{"compound": "V_O defect in amorphous In-Ga-Zn oxide, In/Ga/Zn = 2/3/1", "system": "174-atom model no. 4", "method": "HISS", "remark": "a learned potential made the glass; not checked against measurements; the highest saddle's energy is only estimated; corrected for the glass's own relaxation", "long-range migration barrier from the deepest site (charge +2) [eV]": 1.16}
{"compound": "interstitial H in amorphous In-Ga-Zn-O with an In:Ga:Zn atomic ratio of 1:3:6", "system": "154-atom model no. 8", "method": "r²SCAN", "remark": "a learned potential made the glass; the activation energy is too high, to judge by measurements", "long-range migration barrier from the deepest site (charge +1) [eV]": 1.26}
{"compound": "amorphous InGaZnO4 containing an H_i defect", "system": "168-atom model no. 8", "method": "HISS", "remark": "a learned potential made the glass; the activation energy is too high, to judge by measurements; corrected for the glass's own relaxation", "long-range migration barrier from the deepest site (charge +1) [eV]": 1.53}
{"compound": "V_O in a-In-Zn-O (In:Zn = 5:1)", "system": "174-atom model no. 3", "method": "r²SCAN", "remark": "a learned potential made the glass; not checked against measurements; corrected for the glass's own relaxation", "long-range migration barrier from the deepest site (charge +2) [eV]": 1.17}
{"compound": "interstitial H in amorphous In-Ga-O with an In/Ga atomic ratio of 3/1", "system": "180-atom model no. 2", "method": "HISS", "remark": "a learned potential made the glass; the activation energy is too high, to judge by measurements", "long-range migration barrier from the deepest site (charge +1) [eV]": 1.26}
{"compound": "amorphous In2O3 containing an H_i defect", "system": "mean over samples", "method": "HSE06", "remark": "a learned potential made the glass; the activation energy is too high, to judge by measurements", "long-range migration barrier from the deepest site (charge +1) [eV]": 1.35}
{"compound": "interstitial H in amorphous In-Ga-Zn oxide (In:Ga:Zn = 5:1:6)", "system": "162-atom sample no. 2", "method": "DD-PBE0", "remark": "a learned potential made the glass; the activation energy is too high, to judge by measurements", "long-range migration barrier from the deepest site (charge +1) [eV]": 1.12}
{"compound": "interstitial H in amorphous Ga2O3", "system": "180-atom sample no. 5", "method": "r²SCAN", "remark": "a learned potential made the glass; the activation energy is too high, to judge by measurements", "long-range migration barrier from the deepest site (charge +1) [eV]": 1.41}
{"compound": "interstitial H in amorphous In-Ga-Zn-O with an In:Ga:Zn atomic ratio of 2:1:1", "system": "171-atom model no. 8", "method": "DD-PBE0", "remark": "a learned potential made the glass; the activation energy is too high, to judge by measurements", "long-range migration barrier from the deepest site (charge +1) [eV]": 1.58}
{"compound": "V_O in a-Ga-Zn-O (Ga:Zn = 5:1)", "system": "174-atom model no. 3", "method": "DD-PBE0", "remark": "a learned potential made the glass; not checked against measurements; corrected for the glass's own relaxation", "long-range migration barrier from the deepest site (charge +2) [eV]": 1.65}
{"compound": "V_O in a-In-Zn-O (In:Zn = 1:2)", "system": "156-atom model no. 4", "method": "DD-PBE0", "remark": "a learned potential made the glass; not checked against measurements", "long-range migration barrier from the deepest site (charge +2) [eV]": 1.10}
{"compound": "an O vacancy in amorphous In-Ga-Zn oxide (In:Ga:Zn = 5:1:3)", "system": "168-atom sample no. 3", "method": "HISS", "remark": "a learned potential made the glass; not checked against measurements", "long-range migration barrier from the deepest site (charge +2) [eV]": 1.71}
{"compound": "interstitial H in amorphous In-Ga-Zn-O with an In:Ga:Zn atomic ratio of 3:1:2", "system": "168-atom model no. 2", "method": "HSE06", "remark": "a learned potential made the glass; the activation energy is too high, to judge by measurements; the highest saddle's energy is only estimated", "long-range migration barrier from the deepest site (charge +1) [eV]": 1.51}
{"compound": "interstitial H in amorphous In-Ga-Zn-O with an In:Ga:Zn atomic ratio of 1:2:1", "system": "171-atom model no. 8", "method": "DD-PBE0", "remark": "a learned potential made the glass; the activation energy is too high, to judge by measurements", "long-range migration barrier from the deepest site (charge +1) [eV]": 1.75}
{"compound": "interstitial H in amorphous In-Ga-Zn oxide (In:Ga:Zn = 1:1:2)", "system": "mean over samples", "method": "HSE06 (relaxed in HSE06)", "remark": "a learned potential made the glass; the activation energy is too high, to judge by measurements", "long-range migration barrier from the deepest site (charge +1) [eV]": 1.27}
{"compound": "V_O in a-Ga-Zn-O (Ga:Zn = 2:1)", "system": "168-atom model no. 2", "method": "HSE06", "remark": "a learned potential made the glass; not checked against measurements", "long-range migration barrier from the deepest site (charge +2) [eV]": 1.69}
{"compound": "an O vacancy in amorphous Ga-Zn oxide (Ga:Zn = 1:1)", "system": "mean over samples", "method": "HSE06", "remark": "a learned potential made the glass; not checked against measurements", "long-range migration barrier from the deepest site (charge +2) [eV]": 1.84}
{"compound": "interstitial H in amorphous In-Ga-Zn-O with an In:Ga:Zn atomic ratio of 2:1:3", "system": "162-atom model no. 1", "method": "HSE06", "remark": "a learned potential made the glass; the activation energy is too high, to judge by measurements", "long-range migration barrier from the deepest site (charge +1) [eV]": 1.50}
{"compound": "interstitial H in amorphous Ga-Zn-O with an Ga/Zn atomic ratio of 1/2", "system": "156-atom model no. 1", "method": "HISS", "remark": "a learned potential made the glass; the activation energy is too high, to judge by measurements", "long-range migration barrier from the deepest site (charge +1) [eV]": 1.35}
{"compound": "an O vacancy in amorphous Ga-Zn oxide (Ga:Zn = 1:5)", "system": "150-atom sample no. 5", "method": "HISS", "remark": "a learned potential made the glass; not checked against measurements", "long-range migration barrier from the deepest site (charge +2) [eV]": 1.56}
{"compound": "interstitial H in amorphous In-Zn oxide (In:Zn = 1:5)", "system": "mean over samples", "method": "DD-PBE0", "remark": "a learned potential made the glass; the activation energy is too high, to judge by measurements", "long-range migration barrier from the deepest site (charge +1) [eV]": 1.22}
{"compound": "V_O in a-In-Ga-O (In:Ga = 1:2)", "system": "180-atom model no. 3", "method": "DD-PBE0", "remark": "a learned potential made the glass; not checked against measurements; the highest saddle's energy is only estimated", "long-range migration barrier from the deepest site (charge +2) [eV]": 1.15}
{"compound": "V_O defect in amorphous In-Ga-Zn oxide, In/Ga/Zn = 10/1/1", "system": "177-atom model no. 5", "method": "HSE06", "remark": "a learned potential made the glass; not checked against measurements", "long-range migration barrier from the deepest site (charge +2) [eV]": 1.27}
{"compound": "interstitial H in amorphous In-Zn-O with an In/Zn atomic ratio of 2/1", "system": "168-atom model no. 6", "method": "r²SCAN", "remark": "a learned potential made the glass; the activation energy is too high, to judge by measurements", "long-range migration barrier from the deepest site (charge +1) [eV]": 1.12}
{"compound": "interstitial H in amorphous In-Ga oxide (In:Ga = 1:1)", "system": "180-atom sample no. 5", "method": "HSE06 (relaxed in HSE06)", "remark": "a learned potential made the glass; the activation energy is too high, to judge by measurements", "long-range migration barrier from the deepest site (charge +1) [eV]": 1.46}
{"compound": "interstitial H in amorphous In-Ga-Zn-O with an In:Ga:Zn atomic ratio of 2:1:2", "system": "mean over samples", "method": "HSE06", "remark": "a learned potential made the glass; the activation energy is too high, to judge by measurements", "long-range migration barrier from the deepest site (charge +1) [eV]": 1.35}
{"compound": "interstitial H in amorphous In-Ga-Zn-O with an In:Ga:Zn atomic ratio of 1:4:1", "system": "174-atom model no. 7", "method": "HSE06", "remark": "a learned potential made the glass; the activation energy is too high, to judge by measurements", "long-range migration barrier from the deepest site (charge +1) [eV]": 1.30}
{"compound": "V_O defect in amorphous In-Ga-Zn oxide, In/Ga/Zn = 1/3/2", "system": "168-atom model no. 1", "method": "HISS", "remark": "a learned potential made the glass; not checked against measurements; corrected for the glass's own relaxation", "long-range migration barrier from the deepest site (charge +2) [eV]": 1.90}
{"compound": "interstitial H in amorphous In-Ga-Zn oxide (In:Ga:Zn = 4:2:3)", "system": "168-atom sample no. 4", "method": "HISS", "remark": "a learned potential made the glass; the activation energy is too high, to judge by measurements", "long-range migration barrier from the deepest site (charge +1) [eV]": 1.90}
{"compound": "V_O defect in amorphous In-Ga-Zn oxide, In/Ga/Zn = 3/1/1", "system": "168-atom model no. 5", "method": "HSE06", "remark": "a learned potential made the glass; not checked against measurements; corrected for the glass's own relaxation", "long-range migration barrier from the deepest site (charge +2) [eV]": 0.91}
{"compound": "V_O defect in amorphous In-Ga-Zn oxide, In/Ga/Zn = 4/1/1", "system": "174-atom model no. 3", "method": "HISS", "remark": "a learned potential made the glass; not checked against measurements", "long-range migration barrier from the deepest site (charge +2) [eV]": 1.02}
{"compound": "V_O defect in amorphous In-Ga-Zn oxide, In/Ga/Zn = 1/1/4", "system": "156-atom model no. 2", "method": "DD-PBE0", "remark": "a learned potential made the glass; not checked against measurements; corrected for the glass's own relaxation", "long-range migration barrier from the deepest site (charge +2) [eV]": 1.61}